Simulation summary

reaction Si(CH3)3(N(C(CH3)(NCH(CH3)2))(CH(CH3)2))* → Si(CH3)2(N(C(CH3)(NCH(CH3)2))(CH(CH3)2))* + CH3* on Co(0001) by optB88-vdW//rev-vdW-DF2 (remark: not checked against measurements) => reaction energy (each species adsorbed separately) -0.72 eV
reaction TiCp2* → Ti(cyclo[CCHCHCHCH])(Cp)* + H* on Si-terminated C49-TiSi2(021) (axes a < c < b) by RPBE//rev-vdW-DF2 (remark: this method puts whole depositions too far uphill; the surface itself rearranges) => reaction energy (each species adsorbed separately) -0.92 eV
amorphous SiO$_{2}$ with one OH group per six Si atoms (Si$_{36}$O$_{75}$H$_{6}$ model), reaction Si-O + HBr → Si-Br + H-O of one molecule with one Si-O bond, at one 1.63 Å bond picked for a low transition state, with the attacked Si bonded to 4 O, and the leaving O to 2 Si at an angle of 136° to the bond by r²SCAN on r²SCAN+rVV10 geometries (remark: the same calculation in r2SCAN+rVV10 missed its lab check on reaction energies; the glass is a bond-switching model) => reaction energy (from the free gas and the empty glass, negative if favourable) 0.46 eV
reaction NO* → N* + O* on Al/Cu-terminated θ-CuAl2(101) by RPBE//rev-vdW-DF2 (remark: not checked against measurements; the surface itself rearranges) => reaction energy (each species adsorbed separately) -2.84 eV
the reaction AlH2(N(CH3)3)* → AlH(N(CH3)3)* + H* on Al/Ru-terminated RuAl(110) by rev-vdW-DF2 (remark: this method puts whole depositions too far uphill) => reaction energy (each species adsorbed separately) -0.05 eV
C$_{2}$H$_{5}$* → CH$_{3}$CH* + H* on Ir(100) by RPBE//rev-vdW-DF2 (remark: not checked against measurements) => reaction energy (each species adsorbed separately) -0.37 eV
reaction Co(tmeda)* → Co* + tmeda* on Co/Si-terminated CoSi2(110), tmeda: tetramethylethylenediamine by optB88-vdW//rev-vdW-DF2 (remark: this method puts whole depositions too far uphill) => reaction energy (each species adsorbed separately) -0.59 eV
SiH$_{2}$I$_{2}$(ads) → SiHI$_{2}$(ads) + H(ads) on Si-terminated tetragonal MoSi$_{2}$(112), N(CH$_{3}$)$_{2}$-precovered at 4.0 nm⁻², 1.24 nm² cell by RPBE//rev-vdW-DF2 (remark: not checked against measurements; the surface itself rearranges) => reaction energy (each species adsorbed separately) 1.18 eV
amorphous SrTiO3, reaction Sr-O + H2 → Sr-H + H-O of one molecule with one Sr-O bond, at one 2.54 Å bond picked for a low transition state, with the attacked Sr bonded to 7 O, and the leaving O to 1 Ti and 3 Sr at angles of 100°, 104° and 146° to the bond by r²SCAN on r²SCAN+rVV10 geometries (remark: the same calculation in r2SCAN+rVV10 missed its lab check on reaction energies; a learned potential made the glass; other bonds change too; the search is unsure in glasses with a metal; reducing the cations instead may be far more favourable; the attacked bond doesn't fully break) => reaction energy (from the free gas and the empty glass, negative if favourable) 0.34 eV
unpassivated GaP(110) surface, etch step (*P)2(*PBr)GaBr → the surface without it + GaBr(g) (GaBr leaving; once the site has reacted with 1 Br2), 1.25 nm² cell by r²SCAN+rVV10 (remark: not checked against measurements) => reaction energy (to the separated products) 3.17 eV, desorption energy of the gaseous product 1.34 eV
Ge(100)-(2×1), with one H on each dimer atom, etch step (*Ge)GeF3 + F(g) → *Ge• + GeF4(g) (F• breaking the last Ge-Ge back bond; once the site has reacted with 2 HF), 1.28 nm² cell by RPBE//r²SCAN+rVV10 (remark: not checked against measurements) => reaction energy (from the separated reactants to the separated products) -3.27 eV
the reaction CH3NC(CH3)O* + O* → CH3C(O)NCH2* + OH* on Ni(111) by optB88-vdW//rev-vdW-DF2 (remark: not checked against measurements) => reaction energy (each species adsorbed separately) 0.25 eV